| Crystal | Symmetry | System | Functional | Remark | Result |
|---|---|---|---|---|---|
| wurtzite AlN | P63mc | Li on Al's site next to O on N's site, charge -1, atom: Al with 1 O at 1.85 Å and 3 N at 1.87 to 1.88 Å, 1.8 Å from the defect | HSE06 ΔSCF on r2SCAN geometries | such values missed their lab check, which had only other elements | core-level Al 2p binding-energy shift (relative to the perfect crystal) 0.18 eV |
| amorphous Al<sub>2</sub>O<sub>3</sub> film with TaN(001) top and bottom electrodes | - | Al atom (bonded to 3 O at 1.85 to 1.90 Å and 1 Ta at 2.71 Å; 2.4 Å into the amorphous Al2O3 from the electrode's outer plane) in a stack | LAK ΔSCF on r2SCAN geometries | atoms' shifts narrowly missed their lab check; one small model of the interface; the stack has a lower, rebuilt form; the shift's zero is unsure by a few tenths of an eV; the frozen core made Al's shifts 12% off in test molecules | core-level Al 2p binding-energy shift (relative to the mean line 3 to 5.5 Å from the metal in the amorphous Al2O3) -1.48 eV |
| Si<sub>3</sub>N<sub>4</sub>/Al<sub>0.25</sub>Ga<sub>0.75</sub>N system (polar Al<sub>0.25</sub>Ga<sub>0.75</sub>N orientations) | - | Al atom (bonded to 1 H at 1.76 Å and 4 N at 1.94 to 1.99 Å; bonded to the added H; 4.0 Å into the Al0.25Ga0.75N from the interface at the N face (000-1) of Al0.25Ga0.75N) at interstitial H (charge -1; 4.6 Å into the Al0.25Ga0.75N from the interface at the N face (000-1) of Al0.25Ga0.75N) in a stack | PBEsol ΔSCF on HSE06 geometries | atoms' shifts narrowly missed their lab check; one small model of the interface; the frozen core made Al's shifts 12% off in test molecules | core-level Al 2p binding-energy shift (relative to the mean line inside the Al0.25Ga0.75N without the defect) -0.49 eV; initial-state part of the Al 2p shift (relative to the mean line inside the Al0.25Ga0.75N without the defect) -0.42 eV; final-state (screening) part of the Al 2p shift (relative to the mean line inside the Al0.25Ga0.75N without the defect) -0.07 eV |
| amorphous Al2O3 on amorphous In3GaZn2O8 | - | Al atom (bonded to 4 O at 1.73 to 1.83 Å; 2.4 Å from the defect's centre; 0.8 Å into the amorphous Al2O3 from the interface) at an O vacancy with added H (charge +3; 1.2 Å into the amorphous In3GaZn2O8 from the interface) in a stack | PBEsol ΔSCF on HSE06 geometries | atoms' shifts narrowly missed their lab check; one small model of the interface; includes a wider rearrangement of the stack; atoms move off their sites; the passivant doesn't stay bonded at the defect; the frozen core made Al's shifts 12% off in test molecules | core-level Al 2p binding-energy shift (relative to the mean line inside the amorphous Al2O3 without the defect) 1.56 eV; initial-state part of the Al 2p shift (relative to the mean line inside the amorphous Al2O3 without the defect) 1.53 eV; final-state (screening) part of the Al 2p shift (relative to the mean line inside the amorphous Al2O3 without the defect) 0.03 eV |
| heterostructure of Al<sub>2</sub>O<sub>3</sub> on 4H-SiC with (0001) substrate orientation | - | Al atom (bonded to 2 O at 1.74 to 1.78 Å and 1 C at 1.90 Å; 2.9 Å from the defect's centre; 0.4 Å into the amorphous Al2O3 from the interface at the C face (000-1) of 4H-SiC) at an O vacancy (charge +2; 1.8 Å into the amorphous Al2O3 from the interface at the C face (000-1) of 4H-SiC) in a stack | r2SCAN ΔSCF on HSE06 geometries | atoms' shifts narrowly missed their lab check; one small model of the interface; includes a wider rearrangement of the stack; atoms move off their sites; the frozen core made Al's shifts 12% off in test molecules | core-level Al 2p binding-energy shift (relative to the mean line inside the amorphous Al2O3 without the defect) 0.14 eV |
| a-HfO<sub>2</sub>-coated a-Al<sub>2</sub>O<sub>3</sub> | - | Al atom (bonded to 5 O at 1.84 to 1.93 Å; 4.0 Å from the defect's centre; 5.0 Å into the amorphous Al2O3 from the other interface) at interstitial H (charge +1; 4.9 Å into the amorphous Al2O3 from the interface) in a stack | HSE06 ΔSCF | atoms' shifts narrowly missed their lab check; one small model of the interface; the frozen core made Al's shifts 12% off in test molecules | core-level Al 2p binding-energy shift (relative to the mean line inside the amorphous Al2O3 without the defect) 0.57 eV |
| alpha-Al2O3 | R-3c | Ga on Al's site next to La on Al's site, charge -2, atom: Al with 6 O at 1.86 to 1.96 Å, 2.9 Å from the defect | PBEsol ΔSCF on r2SCAN geometries | such values missed their lab check, which had only other elements | core-level Al 2p binding-energy shift (relative to the perfect crystal) -1.08 eV |
| 4H-SiC | - | substitutional Al on the C site (AlC), 4H polytype, charge -1, on the C site with 4 Si at 1.89 Å, atom: Al with 4 Si at 2.17 to 2.18 Å, part of the defect | HSE06 ΔSCF on r2SCAN geometries | such values missed their lab check, which had only other elements; metastable, as the same atoms form a lower defect | core-level Al 2p binding-energy shift (relative to Al on Si's site at charge -1) -3.10 eV |